| crystal | case | theory | remark | result |
|---|---|---|---|---|
| antipolar orthorhombic HfO2 (Pbca) with 12.5% of the cations replaced by Ta and 6.25% of the anions by N | stress-free, one quasi-random Hf28Ta4O60N4 cell | r²SCAN+rVV10 | not checked against measurements | energy difference from the polar Pca2_1 phase, E − E(Pca2_1) -12.4 meV per formula unit |
| S substituting for Co at the coincidence interface of Si-terminated CoSi2(111) with Ru(0001) | one solute atom per 0.86 nm², matched at 7:13 surface cells, rotated by 5.2°, Ru strained by 2% and 2% | DFT-r2SCAN | this method missed its lab check; an idealized interface, with no sites tried inside the Ru; the conductor would break within itself first | Rice-Wang change in work of separation per solute atom, solute on the CoSi2 fracture surface (negative if embrittling) -1.92 eV; change in ideal work of separation per unit area on solute segregation, solute remaining on the CoSi2 surface -0.36 J m⁻² |
| an extra Cu atom in amorphous Ge2As3Se5 | charge 0, mean over cells' lowest sites | DFT-r2SCAN | this method missed its lab check; a learned potential made the glass; the guest binds to a flaw of the glass in some cells; charge or spin leaves the guest in some cells | NN distance around Cu 2.34 Å |
| a-HfO2 with a surface OH coverage of 6.7 per nm² | reaction O-H* + Ru(EtCp)2 → O-Ru(EtCp)* + EtCpH (Ru(EtCp)2 = bis(ethylcyclopentadienyl)ruthenium) at a full inhibitor layer of trimethoxy(propyl)silane (bound by Si(nPr)(OMe)3 + H* → SiC5H13O2* + CH4O; 2.5 per nm²), 1.19 nm² cell | rev-vdW-DF2//r²SCAN+rVV10 | not checked against measurements; from a constrained structure, not a true saddle; one patch of a glass that a learned potential made | energy of the transition state with respect to the separated reactants 4.01 eV; activation barrier from the adsorbed state 4.65 eV; change in transition-state energy due to the inhibitor (inhibited − uninhibited, most favorable site on each) 3.20 eV |